Task: estimate the r2SCAN meta-GGA result for the neutral O self-interstitial in tetragonal NiK3O2 in P42/mnm, tetragonal (cell size N_atoms = 24).
Answer: net spin moment of the cell 6 μB and largest spin moment on one atom 1.430 μB

Q: What does TASK give for a neutral P vacancy in B3N2P in C222 (72-atom cell)?
A: The net spin moment of the cell is 0.991 μB and the largest spin moment on one atom is 0.185 μB.

Q: What does r2SCAN meta-GGA give for an Ag-on-Mn substitution (site 1 of 2) in rhombohedral TaFeMn2O6 in R3, rhombohedral (substitution level 1/8)?
A: The net spin moment of the cell is 16 μB and the largest spin moment on one atom is 4.281 μB.

Q: What does GGA-PBEsol give for a neutral Te-site vacancy in a sheet of RhTeBr (cell size N_atoms = 36) (remark: doubtful: the moment doesn't fit the electron count, so bands are partly filled on this k-mesh)?
A: The net spin moment of the cell is 0.998 μB and the largest spin moment on one atom is 0.285 μB.

Task: estimate the DFT-LDA result for neutral Zn on the Al site (site 2 of 2) in monoclinic Al4ZnO7 in C2/c, monoclinic (cell size N_atoms = 48).
Answer: net spin moment of the cell 1 μB and largest spin moment on one atom 0.568 μB

Q: What does LDA+U give for an Ag-on-Cu substitution in rhombohedral CuYF6 in R-3, rhombohedral (substitution level 1/4)?
A: The net spin moment of the cell is 5.98 μB and the largest spin moment on one atom is 1.133 μB.

Q: What does GGA-PBEsol give for a N-on-O substitution (next to 2 Zr) in monoclinic TiZrPb2O6 in Cm, monoclinic (substitution level 1/18)?
A: The net spin moment of the cell is 1 μB and the largest spin moment on one atom is 0.595 μB.

Task: estimate the BLYP result for a neutral In-site vacancy (site 1 of 2) in trigonal AlIn5As6 in P31m, trigonal (cell size N_atoms = 36) (remark: doubtful).
Answer: net spin moment of the cell 0.000 μB and largest spin moment on one atom 0.000 μB

Q: What does DFT-LDA give for a N-on-O substitution (next to 2 Sc and 1 Ta) in orthorhombic NbTaSc2O8 in Immm, orthorhombic (with 12.5% nitrogen)?
A: The net spin moment of the cell is 1 μB and the largest spin moment on one atom is 0.571 μB.

Task: estimate the vdW-DF2 result for a Zn-on-Ag substitution in orthorhombic GaCo2AgF8 in Cmmm, orthorhombic (substitution level 1/4) (remark: not the ground state).
Answer: net spin moment of the cell 23 μB and largest spin moment on one atom 2.601 μB

Q: What does GGA-PBEsol give for a neutral F-site vacancy (next to 1 V) in orthorhombic VNiNa2F7 in Imma, orthorhombic (cell size N_atoms = 44) (remark: not the ground state; doubtful: the moment doesn't fit the electron count, so bands are partly filled on this k-mesh)?
A: The net spin moment of the cell is 16.37 μB and the largest spin moment on one atom is 1.857 μB.

Task: estimate the GGA-PBEsol result for a Br-on-S substitution in hexagonal TlYSSe in P63mc, hexagonal (substitution level 1/8) (remark: doubtful: the moment doesn't fit the electron count, so bands are partly filled on this k-mesh).
Answer: net spin moment of the cell 0.777 μB and largest spin moment on one atom 0.065 μB

Task: estimate the HSE12 result for neutral B at an interstitial site in tetragonal GaPd14Cr in P4/mmm, tetragonal (cell size N_atoms = 32) (remark: doubtful).
Answer: net spin moment of the cell 2.904 μB

Q: What does GGA-PBEsol give for a N-on-O substitution (site 1 of 7) in monoclinic Ta2ThO7 in C2/m, monoclinic (substitution level 1/28)?
A: The net spin moment of the cell is 1 μB and the largest spin moment on one atom is 0.558 μB.

Q: What does GGA-PBEsol give for a neutral As-site vacancy (site 2 of 2) in tetragonal Al4GaP2As3 in I-4m2, tetragonal (cell size N_atoms = 50)?
A: The net spin moment of the cell is 0.999 μB and the largest spin moment on one atom is 0.063 μB.

Q: What does SCAN+rVV10 give for a neutral Fr-site vacancy in cubic Fr2SiCl6 in Fm-3m, cubic (cell size N_atoms = 36)?
A: The net spin moment of the cell is 0.997 μB and the largest spin moment on one atom is 0.040 μB.